DFT results

Task: estimate the PET-OMAD-S (machine-learned potential) result for ZrWTi2Si4 (space group Pm).
Answer: lowest q = 0 optical phonon frequency ν_opt (minus sign if imaginary) 140.4 cm⁻¹